Calculated properties

tetragonal MgHg<sub>2</sub>Cd<sub>2</sub>Te<sub>5</sub> (I-4m2) / evGW0 / calculated band gap: 1.25 eV
orthorhombic Lu<sub>2</sub>(HPO<sub>3</sub>)<sub>3</sub> (Pnma) / r2SCAN meta-GGA / electron self-trapping energy: 1.97 eV / depth of the self-trapped electron's level: 5.16 eV
orthorhombic TiNbSbO<sub>6</sub> (Pna2<sub>1</sub>) / G0W0 with spin-orbit coupling / calculated band gap: 3.55 eV
monoclinic CuNbO<sub>3</sub> (C2/m) / HSE06 hybrid DFT / calculated band gap: 1.97 eV [experimental value: band gap = 2.0 eV (approximate value)]